{"compound": "SrAu2Zn2", "space_group": "P4/nmm", "system": "(100) surface, 6.8 Å film", "method": "DFT-r2SCAN", "remark": "doubtful: the k-mesh, or the interpolation on it, may be too coarse", "density of states within about 0.2 eV of the Fermi energy [states/eV per atom]": 0.353}
{"compound": "Sc6C2Bi3", "space_group": "I4/mmm", "system": "(101) surface, 13.0 Å film", "method": "BEEF-vdW", "density of states within about 0.2 eV of the Fermi energy [states/eV per atom]": 0.499}